[r²SCAN] hexagonal NbYSe2Te2 (#187): near-Fermi-level density of states (DOS, window half-width ≈ 0.2 eV) = 0.770 states/eV per atom
[GFN1-xTB (tight binding)] trigonal TiS2 (#164) (remark: doubtful: it relaxed to a cell whose proportions differ from the given one's by over 8%): near-Fermi-level density of states (DOS, window half-width ≈ 0.2 eV) = 0.349 states/eV per atom, Fermi velocity averaged over the Fermi surface = 0.997 10⁵ m/s